Computed values

Task: estimate the GGA-PBE result for CdHgSe2 [P3m1] (+2.4% uniaxial strain along [1-100]).
Answer: mean transverse strain -0.840 %

Q: What does LDA give for SnGe3 (tin germanide) [P3m1] (+0.5% uniaxial deformation along [0001])?
A: The mean transverse strain is -0.098 %.

Task: estimate the GGA-PBEsol result for Sc2LuAlO6 (scandium lutetium aluminum oxide) [P-6m2] (-1.5% uniaxial deformation along [0001]).
Answer: mean transverse strain 0.394 %

Task: estimate the GGA-PBEsol result for BaSrTi2O6 (barium strontium titanium oxide) [P4/mmm] (-1% uniaxial deformation along [001]).
Answer: mean transverse strain 0.254 %

Task: estimate the GGA-PBE result for ZnHgSeTe [R3m] (-3% uniaxial deformation along [0001]).
Answer: mean transverse strain 0.839 %

Task: estimate the GGA-PBEsol result for the Nb-Ru-Co-Al compound NbRuCoAl [P4mm] (+2% uniaxial deformation along [001]).
Answer: mean transverse strain -0.692 %

Task: estimate the r²SCAN result for the Nb-Ru-Cu compound Nb2RuCu [P4/mmm] (-1% uniaxial deformation along [001]).
Answer: mean transverse strain 0.415 %

Task: estimate the GGA-PBEsol result for the Zr-Ta compound ZrTa2 [I4/mmm] (-3% uniaxial deformation along [001]).
Answer: mean transverse strain 1.076 %

Q: What does GGA-PBEsol give for Sn [P4/nmm] (+2% uniaxial deformation along [001])?
A: The mean transverse strain is 2.755 %.

Task: estimate the r²SCAN result for Hg5Se4Te [I-4m2] (-1% uniaxial deformation along [001]).
Answer: mean transverse strain 0.423 %

Q: What does GGA-PBEsol give for HfNi2Si2 (hafnium nickel silicide) [I4/mmm] (-1% uniaxial deformation along [001])?
A: The mean transverse strain is 0.412 %.

Task: estimate the GGA-PBE result for Al3P2As [P3m1] (-1.2% uniaxial strain along [0001]).
Answer: mean transverse strain 0.248 %

Task: estimate the GGA-PBE result for Mg4MnO5 [R-3m] (-1.6% uniaxial strain along [0001]).
Answer: mean transverse strain 0.316 %

Task: estimate the GGA-PBEsol result for HgS (mercury sulfide) [P63mc] (+1% uniaxial deformation along [11-20]).
Answer: mean transverse strain -0.382 %

Task: estimate the GGA-PBEsol result for Nb2CN [P3m1] (+3.6% uniaxial deformation along [1-100]).
Answer: mean transverse strain -1.518 %

Task: estimate the GGA-PBE result for the Mn-Ni-Al compound MnNiAl [P63/mmc] (+1% uniaxial deformation along [1-100]).
Answer: mean transverse strain -0.262 %

Task: estimate the PBE+D3(BJ) result for NbW3S8 (niobium tungsten sulfide) [P-6m2] (-1% uniaxial deformation along [0001]).
Answer: mean transverse strain 0.035 %

Q: What does GGA-PBEsol give for WO3 (tungsten oxide) [P4/nmm] (+1% uniaxial deformation along [110])?
A: The mean transverse strain is -0.176 %.

Task: estimate the PBE+D3(BJ) result for Mo2S3Se [P3m1] (-1% uniaxial deformation along [0001]).
Answer: mean transverse strain 0.046 %

Q: What does GGA-PBEsol give for CdZnSe2 (cadmium zinc selenide) [P3m1] (+0.5% uniaxial deformation along [0001])?
A: The mean transverse strain is -0.156 %.

Task: estimate the GGA-PBE result for CuO (copper oxide) [P42/mmc] (-1.2% uniaxial deformation along [001]).
Answer: mean transverse strain 0.536 %

Task: estimate the GGA-PBE result for Ruddlesden–Popper Ru2Sr3O7 [I4/mmm] (-1.5% uniaxial deformation along [110]).
Answer: mean transverse strain 0.463 %

Task: estimate the PBE+D3(BJ) result for MoWSe4 (molybdenum tungsten selenide) [P-3m1] (+2.4% uniaxial deformation along [11-20]).
Answer: mean transverse strain -0.436 %

Task: estimate the rev-vdW-DF2 result for ScGe2SbTe5 [P3m1] (+1.6% uniaxial deformation along [1-100]).
Answer: mean transverse strain -0.428 %